Calculated properties

formula & system & theory & remark & result \\
\hline
Pd₁ on bare wurtzite ZnO(10-10) & - & transition-state theory on r2SCAN+rVV10 & this method missed its lab check on barriers & rate per path of hopping in the second easiest direction (25 °C) 640 s⁻¹; rate per path of hopping in the second easiest direction (100 °C) 49000 s⁻¹; rate per path of hopping in the second easiest direction (250 °C) 7e+06 s⁻¹; rate per path of hopping in the second easiest direction (400 °C) 1.1e+08 s⁻¹ \\
amorphous ZrO2 between TiN(001) electrodes with 5.2 more O per nm² & Ti atom (bonded to 3 O at 1.90 to 2.24 Å and 4 N at 2.01 to 2.64 Å; bonded to the added O; 0.5 Å outside the electrode's outer plane) at O on N's site (in the electrode's outer plane) in a stack & r2SCAN ΔSCF & atoms' shifts narrowly missed their lab check; one small model of the interface & core-level Ti 2p binding-energy shift (relative to the same atom without the defect) 0.08 eV \\